First-principles data

Crystal & Space group & Case & Theory & Result \\
\hline
Li3ClI2 & Imm2 & +0.75% biaxial strain in the (001) plane & GGA-PBEsol & lowest optical-branch frequency at the BZ center (negative for an imaginary mode) 42.90 cm^-1; one-third of the trace of the high-frequency dielectric tensor 3.135; static refractive index n(0) averaged over directions 1.771 \\
Nb$_{2}$AuB$_{2}$ & Cmmm & - & r2SCAN+SOC & V/N 13 Å³ per atom \\